RbHgSb (P6$_3$/mmc, No. 194) by r²SCAN+rVV10 -> Hg-5d N(E$_F$) per eV per Hg atom 0.006, Sb-5s N(E$_F$) per eV per Sb atom 0.00, Sb-5p N(E$_F$) per eV per Sb atom 0.074
SrMg$_2$Au$_2$In (P$\bar{3}$m1, No. 164) by r2SCAN -> Sr-4d N(E$_F$) per eV per Sr atom 0.62, Au-5d N(E$_F$) per eV per Au atom 0.048, In-5s N(E$_F$) per eV per In atom 0.035, In-5p N(E$_F$) per eV per In atom 0.66
Mg$_2$Ga$_4$Sn (P$\bar{1}$, No. 2) by r2SCAN -> Ga-4s N(E$_F$) per eV per Ga atom 0.054, Ga-4p N(E$_F$) per eV per Ga atom 0.26, Sn-5s N(E$_F$) per eV per Sn atom 0.074, Sn-5p N(E$_F$) per eV per Sn atom 0.39
MnCuP (Pnma) by r2SCAN -> Mn-3d N(E$_F$) per eV per Mn atom 0.025, Cu-3d N(E$_F$) per eV per Cu atom 0.005, P-3p N(E$_F$) per eV per P atom 0.013